Calculated properties

| compound | symmetry | system | theory | remark | result |
|---|---|---|---|---|---|
| amorphous InGaZnO_x (In/Ga/Zn molar ratio 2/1/3) | - | O atom (neighbours Ga at 1.86 Å (which has 4 O), Zn at 2.10 Å (4 O), Zn at 2.19 Å (4 O), In at 2.19 Å (5 O); 2.37 Å from the defect) at an O vacancy (charge 0; the missing O was bonded to 2 In, 1 Ga and 1 Zn; nearest metals In at 1.9 Å, In at 2.2 Å, Ga at 2.4 Å, Zn at 3.0 Å and Zn at 3.4 Å), broadened by 1 eV, energy scale aligned to the experimental peak of ZnO | r²SCAN with a full core hole | not checked against measurements; a learned potential made the glass; includes a lasting rearrangement of the glass | maximum cross-section σ$_{max}$ of the 1st of 3 O K-edge absorption peaks 1.12 Mb; O K-edge XAS intensity at the top of peak 2 of 3 (as a cross section) 0.65 Mb; photoabsorption cross-section σ at the 3rd of 3 O K-edge peaks 0.36 Mb |
| B4 ZnO | - | nitrogen-sulfur pair (NO–SO), charge +2, spin 1/2, about C1 symmetry, nucleus: Zn with 3 O at 1.95 to 1.97 Å and 1 N at 2.05 Å, 2.05 Å from the atom with the most spin | r²SCAN on HSE06 geometries | - | quadrupole coupling constant of ⁶⁷Zn 14.6 MHz; net spin within the atom's Voronoi cell 0.007 electrons |
| C | Fd$\bar{3}$m | tin-vacancy pair (SnC–VC), charge 0, spin 1, about D3d symmetry, nucleus: C with 4 C at 1.51 to 1.56 Å, 1.51 Å from the atom with the most spin, mean of 12 alike | DD-PBE0 on HSE06 geometries | - | isotropic ¹³C hyperfine coupling constant -4.03 MHz; dipolar ¹³C hyperfine coupling constant T (A∥ = a$_{iso}$ + 2T) 0.68 MHz; net spin within the atom's Voronoi cell 0.005 electrons |
| α-TeO2 | P41212 | vanadium (V, which isn't a vacancy) on Te's site, with the pure elements as reservoirs | HSE06 | a hybrid suits this metal reservoir poorly; not checked against measurements | ΔH$_f$ (E$_F$ = E$_{VBM}$ + E$_g$/2) -3.94 eV; thermodynamically stable charge state at E$_F$ = E$_{VBM}$ + E$_g$/2 0.00 e; E$_{form}$ at the VBM (q = +1) -5.82 eV; E$_{form}$ at the VBM (q = 0) -3.94 eV; E$_{form}$ at the VBM (q = -1) -1.64 eV; E$_{form}$ at the VBM (q = -3) 4.58 eV |
| interstitial O near the interface of Si4O5N2 on Si(001) | - | 0.1 Å into the amorphous Si4O5N2 from interface 1, bonded to 2 Si at charge 0, bonded to 2 Si at charge -2, Fermi level at the VBM of Si, against O2 molecules | HISS | one site in one model; its rebonding leaves an atom further out short of a bond; not checked against measurements | E$_{form}$(q = -1) 0.15 eV; E$_{form}$(q = -2) 1.18 eV |
| dissociation of adsorbed CH$_2$CHCCH into adsorbed CH$_2$CHCC and H on Si/Ti-terminated C54 TiSi$_2$(131) (a < b < c setting) | - | - | harmonic transition-state theory on optB88-vdW//rev-vdW-DF2 | the same calculation in rev-vdW-DF2 missed its lab check on barriers | base-10 logarithm of the forward reaction rate constant in s⁻¹ at 200 °C 2.8; base-10 logarithm of the forward reaction rate constant in s⁻¹ at 300 °C 4.7; base-10 logarithm of the forward reaction rate constant in s⁻¹ at 400 °C 6.0; log10 k$_b$ (s⁻¹ per site, unit coverages) at 300 °C 6.5; reactive sticking coefficient at 300 °C (log10) 0.0 |
| HfO2 | Pca21 | C on O's site, on the O site with 3 Hf neighbours at a mean 2.10 Å, net spin 0 μB at charge 0 and 1 μB at charge -1, in a metastable form at charge -1 | DD-r²SCAN | a lower electronic state was found; such values missed their lab check | vertical PL energy, conduction band electron captured by the defect at q = 0 0.12 eV; vertical electron photoionization energy of the defect in charge state -1 4.80 eV; E$_{em}$^vert (h⁺ capture, initial q = -1) 2.08 eV; optical ionization energy (vertical) for hole detrapping from charge 0 6.75 eV |
| dissociation of adsorbed CoH(PF$_3$)$_4$ into adsorbed Co(PF$_3$)$_4$ and H on the Co/Si-terminated CoSi$_2$(110) surface | - | - | r²SCAN+rVV10//rev-vdW-DF2 | the same calculation in rev-vdW-DF2 missed its lab check | barrier height from the adsorbed reactant to the transition state 0.59 eV; transition-state energy referenced to the vapour-phase reactant -0.06 eV |
| zinc-blende InAs | - | tin on the arsenic site (SnAs), charge state +1, 2 unpaired electrons, free-carrier scattering neglected, defect concentration 1 × 10²⁰ cm⁻³ | HSE06 (partly with r²SCAN force constants) + T-matrix and Boltzmann transport | the same calculation in r2SCAN missed its lab check on dopants that give free carriers; the defect's scattering is probably a little low; leaves out scattering by the defect's spin or reorientation; rough, as its electronic state depends on the k-points | κ$_{ph}$ at room temperature for a 20 nm phonon-boundary scattering length 2.45 W/m-K; κ$_{ph}$ at room temperature for a 100 nm phonon-boundary scattering length 4.46 W/m-K; κ$_{ph}$ at room temperature for a 1000 nm phonon-boundary scattering length 7.91 W/m-K |
| polar orthorhombic (Pca21) HfO$_2$ with Be on 3.12% of the cation sites and compensating vacancies on 1.56% of the O sites | - | 0% biaxially strained (001) film, disorder represented by a single Hf$_{31}$BeO$_{63}$ SQS, concerted polarization flip along the tetragonal pathway | PBEsol | the same calculation in r2SCAN+rVV10 missed its lab check; the tetragonal structure is distorted; real films switch at far lower fields | homogeneous-switching coercive field from the path's steepest slope, forward 11.4 MV/cm; E$_c$,int from the path's maximum slope, backward direction 13.0 MV/cm |
| glassy SiO$_2$ of low density | - | reaction Si-O + H2 → Si-H + H-O of one molecule with one Si-O bond, at the transition state, at one 1.64 Å Si–O bond picked for a low product, with the attacked Si bonded to 4 O, and the leaving O to 2 Si at 134° to the bond | r²SCAN+rVV10 | the glass is a bond-switching model | Bader effective charge of the Si being attacked 3.22 e; QTAIM charge of the leaving O atom -1.52 e; partial charge (Bader) on the attacking H of the molecule -0.54 e; Bader charge q(H) of the transferred atom 0.49 e |
| gas-phase dissociative ionization e⁻ + Te(NEt2)(OH) → Te(NEt2)⁺ + OH + 2 e⁻ | - | - | B2GP-PLYP-D3(BJ)//ωB97X-D3(BJ) | not checked against measurements; a ground state's spin is unsure | thermochemical onset at 0 K 9.90 eV |
| a-In$_2$O$_3$ | - | In atom (bonded to 5 O; 2.97 Å from the defect) at interstitial H (charge -1; as a hydroxyl; nearest metals In at 2.4 Å, In at 2.5 Å, In at 2.7 Å, In at 2.9 Å and In at 2.9 Å) | r2SCAN | not checked against measurements; a learned potential made the glass; it may ionize in a larger cell; metals trap two of the electrons, and in HSE06 such forms are almost never as stable as charge +1; includes a lasting rearrangement of the glass; without the cell's charged background, about 0.2 eV higher per unit of positive charge; with the core hole its sign may differ | ΔE$_B$(In 1s, initial state) with respect to the pristine-film In average 0.21 eV; initial-state In 1s core-level binding energy shift relative to the same atom in the defect-free structure 0.15 eV |
| hydrogenated a-SiCN containing 21 atom % H (Si$_{46}$N$_{32}$C$_{26}$H$_{28}$ supercell) | - | reaction Si-H + HBr → Si-Br + H2 of one molecule with one Si-H bond, minimum from a search over such bonds | r²SCAN on r²SCAN+rVV10 geometries | the same calculation in r2SCAN+rVV10 missed its lab check on reaction energies; the glass is a bond-switching model; this glass's gap and easiest reactions may be those of defects | energy of reaction (referenced to the free gas and pristine glass, with the byproduct desorbed to the gas phase, negative when favorable) -0.91 eV |
| indium gallium oxide (amorphous, 1 In per 5 Ga) | - | Ga atom (bonded to 4 O; 3.84 Å from the defect) at an O vacancy holding one H (charge -1; as H on metal; the missing O was bonded to 1 In and 2 Ga; nearest metals Ga at 1.3 Å, Ga at 1.8 Å, In at 2.4 Å, Ga at 3.1 Å and Ga at 3.6 Å) | r2SCAN | such values missed their lab check; a learned potential made the glass; the structure isn't a minimum in HSE06; it may ionize in a larger cell; metals trap two of the electrons, and in HSE06 such forms are almost never as stable as charge +1 | gallium-71 quadrupolar coupling C_Q -19.0 MHz; quadrupolar asymmetry parameter η$_Q$ 0.47 |
| amorphous InGaZnO_x (In/Ga/Zn molar ratio 1/1/2) | - | O atom (bonded to 1 In, 1 Ga and 1 Zn; 3.74 Å from the defect) at an O vacancy (charge +2; the missing O was bonded to 2 Ga and 1 Zn; nearest metals Zn at 2.6 Å, Ga at 2.9 Å, Ga at 3.0 Å, Zn at 3.1 Å and Zn at 3.2 Å) | r2SCAN | such values missed their lab check; a learned potential made the glass; includes a lasting rearrangement of the glass | NQCC C_Q for ¹⁷O 4.22 MHz; quadrupolar asymmetry parameter η$_Q$ 0.64 |
| zinc-blende InP | F-43m | In on P's site, net spin 1 μB at charge -1 and 0 μB at charge -2 | HISS + one-dimensional multiphonon theory with HSE06 coupling | depends on where the coupling is taken; such values missed their lab check badly, and real capture can be far faster | electron trapping cross-section at room temperature, direct multiphonon mechanism, trap charge -1 before capture 2e-18 cm² |
| α-In$_2$Se$_3$-type monolayer GaInTe$_3$ (Te-Ga-Te-In-Te, bottom to top) | - | reversed polarity (4-fold metal at top), cell clamped to the polar one (4-fold metal at bottom) | HSE06 on r²SCAN+rVV10 geometries | not checked against measurements; the reversed form is unstable | valence band edge relative to the vacuum level above the top surface (at 0.33 of the distance from Γ to M) -4.964 eV; conduction band edge at M with respect to the vacuum level above the slab -4.117 eV |
| NiSi$_2$ | Fm$\bar{3}$m | vacancy-assisted copper migration, Si sublattice, paired with V_Si, rich limits at the elemental references or the onset of spontaneous vacancy formation, other compounds not considered | optB86b-vdW on r²SCAN geometries | the same calculation in r2SCAN missed its lab check; diffusion in real samples may be far faster | activation energy for diffusion including vacancy formation in the nickel-rich limit 1.71 eV; activation energy for diffusion including vacancy formation in the silicon-rich limit 2.20 eV |
| reaction Ir(MeCp)(cod)* + O* → Ir(MeCp)* + cyclo[CH(O)CH2CH2CHCHCH2CH2CH]* on Ir(111) precovered with 7.4 O per nm² | - | 1.61 nm² cell, cod: 1,5-cyclooctadiene | optB88-vdW//rev-vdW-DF2 | the same calculation in rev-vdW-DF2 missed its lab check on clean surfaces' barriers; the clean surface's value is doubtful; DFT didn't follow the whole path; it binds differently on the clean surface; the clean surface's cell may differ in width | change in apparent activation energy relative to the clean surface, both measured from the gas phase 1.15 eV |
| Hf$_{0.25}$Zr$_{0.75}$O$_2$:Ti (Pca2₁, Ti on 6.25% of cation sites) | - | fully relaxed, one Zr$_{23}$Hf$_7$Ti$_2$O$_{64}$ special quasirandom structure (SQS), single-domain, x_1 along the long axis and x_3 along P, with P referenced to fluorite | r2SCAN | not checked against measurements | second-order elastic constant C44 83 GPa; second-order elastic constant C55 70 GPa; second-order elastic constant C66 116 GPa |
| gallium zinc oxide (amorphous, 5 Ga per 1 Zn) | - | O atom (bonded to 3 Ga and 1 Zn; 3.04 Å from the defect) at an O vacancy holding one H (charge -1; as H on metal; the missing O was bonded to 3 Ga and 1 Zn; nearest metals Ga at 1.6 Å, Ga at 1.7 Å, Ga at 2.3 Å, Zn at 2.6 Å and Ga at 3.4 Å) | HSE06 on r²SCAN geometries | such values missed their lab check; a learned potential made the glass; metals trap two of the electrons | NQCC C_Q for ¹⁷O 2.67 MHz |
| thermal ALD of Rh on Rh(211) using Rh(EtCp)(COD) followed by HCOOH | - | doses: 10 Pa for 2 s then 100 Pa for 10 s, with 5 s purges, cod: 1,5-cyclooctadiene | a mean-field microkinetic model on optB88-vdW//rev-vdW-DF2 (worse than guessing on published processes) | this model missed its lab check; every site acts as a step edge in the model; the precursor already loosens a ligand as it lands; the model has no sink for the precursor's carbon, so any that stays limits growth; no sign that the precursor is stable | ALD process window, max. temperature (50–400 °C scanned) 400 °C |
| wurtzite GaN | P6$_3$mc | aluminum-vacancy pair (AlGa–VN), total magnetization (μB): 0 for q = +3, 1 for q = +2 | DD-r²SCAN | one charge is never the lowest (negative U); the pair isn't bound at some charges; such values missed their lab check | emission FWHM at 0 K for electron capture in charge state +3 0.42 eV |
| clean TiN(100) | - | N atom (bonded to 2 C and Zr, and to Ti of the surface; N-C 1.46 to 1.47 Å, N-Zr 2.33 Å, N-surface Ti 2.26 Å; one of 2 alike) of intact adsorbed ZrCp(NMe2)3, areal coverage of 0.86 per square nanometer | r²SCAN ΔSCF on r²SCAN+rVV10 geometries | not checked against measurements | initial-state part of the N 1s shift (relative to N bonded to 2 C and Zr in gaseous ZrCp(NMe2)3, a mean over 3 such atoms, after adding the adsorbate-free surface's work function) 0.83 eV |
| amorphous In-Zn oxide (In:Zn = 1:2) | - | 11 non-hydroxyl O atoms (those within 4 Å of the defect) at interstitial H (charge -1; as a hydroxyl; nearest metals Zn at 2.4 Å, Zn at 2.4 Å, Zn at 2.4 Å, Zn at 2.4 Å and In at 2.5 Å) | r2SCAN | not checked against measurements; a learned potential made the glass; it may ionize in a larger cell; metals trap two of the electrons, and in HSE06 such forms are almost never as stable as charge +1; without the cell's charged background, about 0.2 eV higher per unit of positive charge | average initial-state O 1s BE shift vs. the same atoms in the defect-free cell -0.07 eV |
| IrO$_2$ | P4$_2$/mnm | rutile-type, [001] shear of (010) planes, otherwise stress-free | r2SCAN | run without spin, though a magnetic state lies lower at the highest stress | true shear stress at a shear strain of 21% 24.6 GPa; true shear stress at a shear strain of 24.5% 28.3 GPa; true shear stress at a shear strain of 28% 31.2 GPa; true shear stress at a shear strain of 31.5% 34.0 GPa; true shear stress at a shear strain of 35% 36.2 GPa; true shear stress at a shear strain of 38.5% 38.0 GPa |
| rutile GeO$_2$ | P4$_2$/mnm | cadmium on the germanium site (CdGe), total magnetization (μB): 1 for q = -1, 0 for q = -2 | DD-r²SCAN | such values missed their lab check | vertical PL energy, conduction band electron captured by the defect at q = -1 2.30 eV; vertical electron photoionization energy of the defect in charge state -2 3.87 eV; E$_{em}$^vert (h⁺ capture, initial q = -2) 1.13 eV; optical ionization energy (vertical) for hole detrapping from charge -1 2.70 eV |
| V_As near the Al$_2$O$_3$/As-terminated GaAs(001) interface | - | 6.5 Å into the GaAs from interface 1, the upper As-terminated (001) face of GaAs against Al2O3, at a site bonded to 4 Ga, Fermi level at the VBM of GaAs, against grey As | HSE06 | one site in one model; the defect moves or rebonds away from this site; not converged with the cell's size; not checked against measurements | E$_{form}$(q = -2) 5.36 eV; E$_{form}$(q = -3) 5.92 eV |
| Si diffusion along the Σ11 (332)[1-10] symmetric tilt grain boundary in bcc Mo | - | - | RPBE | the same calculation in r2SCAN missed its lab check | energy of substitutional Si above the most favourable Si configuration there 0.00 eV; excess energy of the Si_Mo–V_Mo defect complex over the most favorable Si state there 1.19 eV; relative energy of the Si interstitial or interstitialcy, referenced to the most stable Si state there 0.58 eV |
| magnesium- and zirconium-codoped wurtzite GaN, with 16.7% and 16.7% of cation sites occupied, respectively | - | (0001) film, biaxial strain ε = -2%, one Ga$_{32}$Mg$_8$Zr$_8$N$_{48}$ quasirandom cell, lowest-lying unconstrained +P to −P path found, 48 f.u. | PBEsol | not checked against measurements | energy barrier for polarization reversal 85.7 meV per formula unit |
| single Hf_Sc defect 4.8 Å beneath the Sc-terminated ScSi(010) surface | - | lattice constants c < a < b | rev-vdW-DF2 | this method missed its lab check on pure metals; run without spin, though it may be magnetic | substitution energy of Hf for Sc relative to bulk Hf and bulk Sc 0.16 eV |